formula & system & functional & remark & ¹⁷O NMR quadrupolar coupling parameter C_Q [MHz] \\
\hline
reduced-density amorphous InGaZnO$_4$ (ρ = 4.75 g cm⁻³) & O atom (bonded to 2 Ga; to 1 In and 2 Ga without the defect; 1.55 Å from the defect) at interstitial H (charge -1; as a hydroxyl; nearest metals Ga at 2.3 Å, Zn at 2.5 Å, Ga at 2.7 Å, Ga at 2.8 Å and Zn at 3.0 Å) & LAK on r²SCAN geometries & such values missed their lab check; a learned potential made the glass; it may ionize in a larger cell; metals trap two of the electrons, and in HSE06 such forms are almost never as stable as charge +1; includes a lasting rearrangement of the glass & -4.73 \\